Computed values

With r²SCAN+rVV10, we obtain for bilayer Sr2CuO2Br2 (remark: this method failed a lab check: normal stiffness) a normal stiffness of 37.1 GPa/nm. With r²SCAN+rVV10, we obtain for bilayer NiGa2S4 a normal stiffness of 47.2 GPa/nm, a shear stiffness of 12.8 GPa/nm and a gap between the layers' outermost nuclei of 3.20 Å.